First-principles data

[r2SCAN ΔSCF on r2SCAN+rVV10 geometries] (101) face of alpha-cristobalite SiO2 carrying 4.9 hydroxyls per square nanometre as single silanols, N atom (in C12H34N4Zr; bonded to H, 2 C and Zr) of reacted Zr(NEtMe)4 (turned into C12H34N4Zr (with H2 from the slab, on O)), areal coverage of 0.61 per square nanometer (remark: not checked against measurements; other products may be lower): ΔE_B(N 1s) relative to N bound to 2 C and Zr in TEMAZr vapor = 3.01 eV, initial-state part of the N 1s shift (relative to N bonded to 2 C and Zr in gaseous Zr(NEtMe)4) = 2.91 eV, final-state (screening) part of the N 1s shift (relative to N bonded to 2 C and Zr in gaseous Zr(NEtMe)4) = 0.10 eV